{"compound": "Mg4YPt5", "space_group": "P4/mmm", "system": "neutral V_Pt defect (site 1 of 3), 40-atom simulation cell", "method": "r2SCAN meta-GGA", "N(E) within ~0.4 eV of E_F [states/eV per atom]": 0.311}
{"compound": "Mn3Fe6CoPt2", "space_group": "Pmm2", "system": "neutral V_Mn defect (site 1 of 3), 48-atom simulation cell", "method": "DFT (PBEsol)", "remark": "doubtful", "N(E) within ~0.4 eV of E_F [states/eV per atom]": 1.050, "near-E_F spin polarization [%]": -11.08, "net spin magnetic moment per cell [μB]": 41.05, "max. atomic spin moment m_s [μB]": 2.831}
{"compound": "Ti3AlC", "space_group": "R-3m", "system": "Bi_Ti defect, 1 out of 21", "method": "r²SCAN+SOC", "N(E) within ~0.4 eV of E_F [states/eV per atom]": 0.729}
{"compound": "AuAs2F12", "space_group": "P-1", "system": "Se_F defect (site 5 of 6), 1 out of 24", "method": "r²SCAN+D3(BJ)", "N(E) within ~0.4 eV of E_F [states/eV per atom]": 0.142}
{"compound": "Nb2CN", "space_group": "P-6m2", "method": "HSE06 hybrid DFT", "N(E) within ~0.4 eV of E_F [states/eV per atom]": 0.394}
{"compound": "Ti4VC2N3", "space_group": "R3m", "system": "S_N defect (site 3 of 3), 1 out of 12", "method": "HSE06 hybrid DFT", "N(E) within ~0.4 eV of E_F [states/eV per atom]": 0.294}
{"compound": "YScPt2Ag2", "space_group": "Pm", "method": "BEEF-vdW", "N(E) within ~0.4 eV of E_F [states/eV per atom]": 0.510}
{"compound": "half-Heusler YbNiSb", "system": "Al_Ni defect, 1 out of 8", "method": "DFT (PBEsol)", "remark": "doubtful", "N(E) within ~0.4 eV of E_F [states/eV per atom]": 4.631, "net spin magnetic moment per cell [μB]": 2.135}
{"compound": "Zr6FeSb2", "space_group": "P-62m", "system": "Ti_Zr defect (13-fold site), dopant: Ti, 5.56%", "method": "HSE06 hybrid DFT", "N(E) within ~0.4 eV of E_F [states/eV per atom]": 0.669}
{"compound": "TiAlN", "space_group": "I-4m2", "method": "HSEsol", "remark": "doubtful: the average over energy may be far from the value at the Fermi level itself, and can even change the other way", "N(E) within ~0.4 eV of E_F [states/eV per atom]": 0.401}
{"compound": "Sr2Ir3AgSn4", "space_group": "P-4m2", "system": "neutral Ir_Sn defect (site 2 of 3), 30-atom simulation cell", "method": "r²SCAN+SOC", "N(E) within ~0.4 eV of E_F [states/eV per atom]": 0.631}
{"compound": "copper germanium telluride", "space_group": "Cc", "system": "neutral H_i defect, 36-atom simulation cell", "method": "r²SCAN+SOC", "N(E) within ~0.4 eV of E_F [states/eV per atom]": 0.231}
{"compound": "ScPtPd6", "space_group": "P4/mmm", "system": "neutral Pd_Pt defect, 32-atom simulation cell", "method": "r2SCAN meta-GGA", "N(E) within ~0.4 eV of E_F [states/eV per atom]": 1.107}
{"compound": "Hf4AuC2S", "space_group": "P-6m2", "method": "rev-vdW-DF2", "N(E) within ~0.4 eV of E_F [states/eV per atom]": 0.430}
{"compound": "WHfTe2S2", "space_group": "Cm", "method": "rVV10", "N(E) within ~0.4 eV of E_F [states/eV per atom]": 0.573, "arithmetic mean of the Voigt and Reuss shear moduli [GPa]": 21.13, "modulus of elasticity (Hill average) [GPa]": 54.20, "maximum zone-centre vibrational frequency of the computational cell [cm^-1]": 346.3, "ν_H": 0.282}
{"compound": "CuAgSn2Zn2Mn2Se8", "space_group": "C2", "method": "r2SCAN meta-GGA", "N(E) within ~0.4 eV of E_F [states/eV per atom]": 0.190, "near-E_F spin polarization [%]": -9.99, "max. atomic spin moment m_s [μB]": 4.220}
{"compound": "Mg2PtPd3", "space_group": "Cmmm", "method": "r2SCAN meta-GGA", "N(E) within ~0.4 eV of E_F [states/eV per atom]": 0.447}
{"compound": "diplatinum silicide", "space_group": "P31m", "system": "Ir_Pt defect (11-fold site), 1 out of 18", "method": "SCAN+rVV10", "N(E) within ~0.4 eV of E_F [states/eV per atom]": 0.238}
{"compound": "Cu2Ni3Pd2", "space_group": "Cm", "method": "BEEF-vdW", "N(E) within ~0.4 eV of E_F [states/eV per atom]": 1.215, "near-E_F spin polarization [%]": -51.50, "max. atomic spin moment m_s [μB]": 0.643}
{"compound": "TiMoS4", "space_group": "P-6m2", "method": "MS2", "remark": "doubtful: the average over energy may be far from the value at the Fermi level itself, and can even change the other way", "N(E) within ~0.4 eV of E_F [states/eV per atom]": 0.253}
{"compound": "Ca2AgIn8", "space_group": "P4/mmm", "system": "neutral In vacancy (site 2 of 3), 33-atom cell", "method": "HISS", "N(E) within ~0.4 eV of E_F [states/eV per atom]": 0.357}
{"compound": "CaTi2O4", "space_group": "Cmcm", "system": "Sc substituting for Ca, 1 in 6", "method": "MS0", "N(E) within ~0.4 eV of E_F [states/eV per atom]": 0.411}
{"compound": "TiAl2", "space_group": "I4_1/amd", "system": "Nb_Al defect (next to 8 Al and 4 Ti), 1 out of 16", "method": "r²SCAN+rVV10", "N(E) within ~0.4 eV of E_F [states/eV per atom]": 0.472}
{"compound": "Hf4ZnN2S", "space_group": "P-6m2", "method": "r²SCAN+D3(BJ)-ATM", "N(E) within ~0.4 eV of E_F [states/eV per atom]": 0.284}
{"compound": "Hf3Se2Te4", "space_group": "P3m1", "system": "neutral V_Se defect (site 1 of 2), 36-atom simulation cell", "method": "rev-vdW-DF2", "remark": "doubtful", "N(E) within ~0.4 eV of E_F [states/eV per atom]": 0.346}
{"compound": "V2AuS4", "space_group": "Imm2", "method": "r2SCAN meta-GGA", "N(E) within ~0.4 eV of E_F [states/eV per atom]": 0.597}
{"compound": "Ba2N2F", "space_group": "C2/c", "method": "vdW-DF-C09", "N(E) within ~0.4 eV of E_F [states/eV per atom]": 0.357}
{"compound": "Ca2ScPd3As4", "space_group": "P-4m2", "system": "neutral Pd vacancy (8-fold site), 40-atom cell", "method": "optB88-vdW", "N(E) within ~0.4 eV of E_F [states/eV per atom]": 0.408}
{"compound": "Zr2PtPdCu2In2", "space_group": "P-4m2", "system": "neutral In_Pd defect, 32-atom simulation cell", "method": "TM", "N(E) within ~0.4 eV of E_F [states/eV per atom]": 0.316}
{"compound": "Sr2Au3Zn4Al", "space_group": "C222", "method": "optB88-vdW", "N(E) within ~0.4 eV of E_F [states/eV per atom]": 0.437}
{"compound": "AlB2-type tantalum diboride", "space_group": "P6/mmm", "system": "Sb_Ta defect, dopant: Sb, 4.17%", "method": "BEEF-vdW", "N(E) within ~0.4 eV of E_F [states/eV per atom]": 0.317}
{"compound": "2H-tantalum disulfide", "system": "Mo_Ta defect, 1 out of 8", "method": "r²SCAN+D3(BJ)", "remark": "doubtful: the cells may differ in a second way, such as a distortion that only some of them made, so their differences needn't come from the stated change", "N(E) within ~0.4 eV of E_F [states/eV per atom]": 0.556}